Calculated properties

Compound & System & Functional & Remark & Highest zone-center phonon [cm-1] \\
\hline
Na3As-type Na$_3$Sb & ε$_{biax}$ = +1.5% in the (0001) plane & WC & without LO-TO splitting & 199 \\